At the transition-state theory on PBEsol level, one adsorbed Al atom on a (111)-oriented Pt substrate compressed by 3% along both in-plane directions (remark: not checked against measurements; probably depends on the cell's size; the prefactor is assumed, and may be tenfold off) shows a rate per path of hopping in the easiest direction (25 °C) of 2.7e+09 s⁻¹, a rate per path of hopping in the easiest direction (100 °C) of 1.6e+10 s⁻¹, a rate per path of hopping in the easiest direction (250 °C) of 1.3e+11 s⁻¹ and a rate per path of hopping in the easiest direction (400 °C) of 4.5e+11 s⁻¹.

At the transition-state theory on PBEsol with r²SCAN+rVV10's prefactor level, an isolated Ti adatom on W(110) under 1.5% biaxial tensile strain (remark: not checked against measurements) shows a rate per path of hopping in the easiest direction (25 °C) of 16000 s⁻¹, a rate per path of hopping in the easiest direction (100 °C) of 720000 s⁻¹, a rate per path of hopping in the easiest direction (250 °C) of 5.7e+07 s⁻¹ and a rate per path of hopping in the easiest direction (400 °C) of 6.4e+08 s⁻¹.

According to transition-state theory on r²SCAN+rVV10, an isolated Ti adatom on Mo(110) under 3% biaxial tensile strain (remark: not checked against measurements) has a rate per path of hopping in the easiest direction (25 °C) of 1.9e+06 s⁻¹, a rate per path of hopping in the easiest direction (100 °C) of 3.3e+07 s⁻¹, a rate per path of hopping in the easiest direction (250 °C) of 8.6e+08 s⁻¹ and a rate per path of hopping in the easiest direction (400 °C) of 5.2e+09 s⁻¹.

At the transition-state theory on r²SCAN+rVV10 with RPBE's prefactor level, a single Ta adatom on Co(0001) under 3% of biaxial tension (remark: not checked against measurements) shows a rate per path of hopping in the easiest direction (25 °C) of 2e+07 s⁻¹, a rate per path of hopping in the easiest direction (100 °C) of 2.1e+08 s⁻¹, a rate per path of hopping in the easiest direction (250 °C) of 3e+09 s⁻¹ and a rate per path of hopping in the easiest direction (400 °C) of 1.3e+10 s⁻¹.